Simulation summary

FeLiO$_3$ in #148, Co$_{Fe}$ center, 1/8 substitution | DFT-PBEsol | total spin magnetic moment of the cell: 1 μB | max. atomic spin moment m$_s$: 2.096 μB
ZnAgPt$_2$Sc$_4$ (11-20) surface in #166, 11.6 Å slab | r²SCAN+SOC | density of states within about 0.2 eV of the Fermi energy: 0.656 states/eV per atom
GeS$_2$ in #7, Ru$_{Ge}$ center (site 5 of 6), 1/12 substitution | DFT-PBEsol (remark: doubtful: a label or description may not fit the structure that was computed) | average distance from the impurity site to the 4 nearest atoms: 2.234 angstrom
HfCdF$_6$ in #225 | optPBE-vdW | calculated E$_g$^dir: 5.988 eV
rutile (TiO$_2$) | SevenNet-l3i5 (machine-learned potential) | bulk elastic modulus: 216 GPa [lab value: bulk modulus = 217.1 GPa (rutile, adiabatic)]
Sn$_2$Cu$_4$Sc$_3$ in #157, Sn$_{Sc}^{0}$ center, 27-site supercell, all Δμ = 0 relative to the elemental phases | r²SCAN+SOC (remark: doubtful: it includes the strain energy of another functional's geometry) | defect formation enthalpy ΔH$_f$: 2.3 eV
Nb$_5$Ta$_5$C$_2$N$_3$ in #156 | DFT-PBEsol | ΔH$_f$: -0.8 eV/atom
Ag2MgSSiTe3 in No. 8 | DFT-r2SCAN | effective mass of electrons: 0.17 m₀
ZnY$_2$O$_4$ in #12, Cd$_{Zn}$ center, 1/4 substitution | WC | calculated width of the largest electronic gap close to E$_F$: 2.801 eV | calculated ε(lowest unoccupied) − ε(highest occupied): 2.801 eV
Sn$_3$Ge$_5$S$_3$Te$_5$ in #6, Sb$_{Te}$ center (site 2 of 5), Sb doping level: 20% | r²SCAN+rVV10 | calculated ε(lowest unoccupied) − ε(highest occupied): 0.000 eV
Ru$_5$CuNi$_4$Co$_4$ in #6 | DFT-HSE06 | density of states within about 0.4 eV of the Fermi energy: 0.426 states/eV per atom | spin polarisation of the electronic states near the Fermi level: -15.80 % | max. atomic spin moment m$_s$: 2.244 μB
Ta$_2$AlLaO$_8$ in #8, v$_{O}^{0}$ center (site 4 of 8), 48-site supercell, all Δμ = 0 relative to the elemental phases | DFT-r2SCAN | defect formation enthalpy ΔH$_f$: 7.0 eV